First-principles data

Calculations on SrLaCu₄ (Immm, #71) with r²SCAN yield a K_0 of 61 GPa. Calculations on CaZn₂AlSi (Imm2, #44) with r²SCAN yield a calculated energy band gap of 0.00 eV.